Simulation summary

bare θ-TaN(0001), ending in Ta, surface Ta atom (bonded to 3 N, and to 2 C and 2 O of the adsorbate; 0.1 Å above the adsorbate-free surface's top heavy atom) beside reacted Mo(CO)6 (split into C5MoO5 (on Ta) and CO (on Ta)), coverage 1.12 per nm² by r²SCAN+rVV10 (remark: the surface is metastable, as it has a lower form; other products may be lower) -> shortest Ta–N bond 2.21 Å, maximum Ta–N bond length 2.32 Å, smallest r(Ta–C) to the adsorbed species 2.30 Å, longest Ta–C bond length to the adsorbate 2.41 Å, smallest r(Ta–O) to the adsorbed species 2.30 Å, longest Ta–O bond length to the adsorbate 2.32 Å